When the 8-formula-unit CaTiO3 perovskite supercell with 3 Nd substituted for Ca and 3 Al for Ti (one quasi-random cell, stress-free, space group P1, pseudocubic axes a ≤ b ≤ c) is calculated with PBEsol (remark: the same calculation in PBEsol on the r2SCAN+rVV10 structure missed its lab check), the optical permittivity along a is 5.40, the optical permittivity along b is 5.46 and the optical permittivity along c is 5.31. When anatase TiO2 co-doped with 1 Zn and 2 Sb on Ti sites per 16 formula units (lowest arrangement found, stress-free, space group C2, the ideal anatase cell's axes a ≤ b) is calculated with PBEsol (remark: the same calculation in PBEsol on the r2SCAN+rVV10 structure missed its lab check), the optical permittivity along a is 6.15, the optical permittivity along b is 6.15 and the optical permittivity along c is 5.79. When the 8-formula-unit CaTiO3 perovskite supercell with 1 Na substituted for Ca and 1 F for O (lowest arrangement found, stress-free, space group Pm, pseudocubic axes a ≤ b ≤ c) is calculated with PBEsol (remark: the same calculation in PBEsol on the r2SCAN+rVV10 structure missed its lab check), the optical permittivity along a is 6.06, the optical permittivity along b is 5.80 and the optical permittivity along c is 5.94. When an anatase cell of 12 TiO2 units with 4 of its Ti sites occupied by V and 1 left vacant (lowest arrangement found, stress-free, space group P1, the ideal anatase cell's axes a ≤ b) is calculated with LDA (remark: the same calculation in PBEsol on the r2SCAN+rVV10 structure missed its lab check), the optical permittivity along a is 7.14, the optical permittivity along b is 6.98 and the optical permittivity along c is 6.38. We ran PBEsol on Ruddlesden-Popper Ca4Zr3O10 ((001) film at +2% biaxial strain, space group Pc, the ideal Ruddlesden-Popper cell's axes a ≤ b) (remark: the same calculation in PBEsol on the r2SCAN+rVV10 structure missed its lab check; the Ruddlesden-Popper cell can't hold tilts that may lower it) and found that its optical permittivity along a is 4.45, its optical permittivity along b is 4.45 and its optical permittivity along c is 4.33. We ran PBEsol on perovskite SrTiO3 with 1 Na for Sr and 1 Nb for Ti in 8 formula units (one quasi-random cell, stress-free, space group Cm, pseudocubic axes a ≤ b ≤ c) (remark: the same calculation in PBEsol on the r2SCAN+rVV10 structure missed its lab check) and found that its optical permittivity along a is 5.95, its optical permittivity along b is 6.00 and its optical permittivity along c is 6.00. When a (111)-oriented BaTiO3/BaSnO3 perovskite superlattice (1 and 1 cation planes in turn, stress-free, space group Fm-3m, pseudocubic axes a ≤ b ≤ c) is calculated with PBEsol on r2SCAN+rVV10 geometries (remark: this method missed its lab check), the optical permittivity along a is 5.36, the optical permittivity along b is 5.36 and the optical permittivity along c is 5.36. We ran PBEsol on Ruddlesden-Popper-type Sr4Ti3O10 with 2 K and 2 Ta substituting for Sr and Ti, respectively, per 2 formula units (lowest arrangement found, stress-free, space group C2, the ideal Ruddlesden-Popper cell's axes a ≤ b) (remark: the same calculation in PBEsol on the r2SCAN+rVV10 structure missed its lab check; the Ruddlesden-Popper cell can't hold tilts that may lower it) and found that its optical permittivity along a is 5.23, its optical permittivity along b is 5.23 and its optical permittivity along c is 4.78. When rutile TiO2 with 4 V for Ti and 1 Ti vacancy in 16 formula units (lowest arrangement found, stress-free, space group C2, the ideal rutile cell's axes a ≤ b) is calculated with LDA (remark: the same calculation in PBEsol on the r2SCAN+rVV10 structure missed its lab check), the optical permittivity along a is 7.76, the optical permittivity along b is 7.76 and the optical permittivity along c is 8.44. We ran PBEsol on perovskite KTaO3 with 4 Na for K in 8 formula units (one quasi-random cell, stress-free, space group Pmmm, pseudocubic axes a ≤ b ≤ c) (remark: the same calculation in PBEsol on the r2SCAN+rVV10 structure missed its lab check; functionals give different space groups) and found that its optical permittivity along a is 5.34, its optical permittivity along b is 5.34 and its optical permittivity along c is 5.34. We ran PBEsol on rock-salt BaO with 1 Mg for Ba in 16 formula units (stress-free, space group R3m, pseudocubic axes a ≤ b ≤ c) (remark: the same calculation in PBEsol on the r2SCAN+rVV10 structure missed its lab check) and found that its optical permittivity along a is 4.26, its optical permittivity along b is 4.26 and its optical permittivity along c is 4.26. We ran LDA on SrTiO3 (perovskite, 8 f.u. cell, 6 Pb in place of Sr) (one quasi-random cell, stress-free, space group P4mm, pseudocubic axes a ≤ b ≤ c) (remark: the same calculation in PBEsol on the r2SCAN+rVV10 structure missed its lab check) and found that its optical permittivity along a is 7.32, its optical permittivity along b is 7.32 and its optical permittivity along c is 6.80.